Computed values

According to DFT-r2SCAN, amorphous InGaZnO₄ containing one interstitial N₂ molecule (remark: a learned potential made the glass; not checked against measurements; a lower hop is often missed; one hop doesn't show how mobile it is) has a std. dev. among sites neighboring voids of the lowest single-hop E_a for N₂ migration (charge 0) of 0.80 eV.

At the HISS level, amorphous In₂O₃ containing one interstitial O₂ molecule (remark: a learned potential made the glass; not checked against measurements; it may sooner change its charge at most sites; a lower hop is often missed; one hop doesn't show how mobile it is; the sites that gave a value needn't be typical) shows a std. dev. among sites neighboring voids of the lowest single-hop E_a for O₂ migration (charge 0) of 1.25 eV.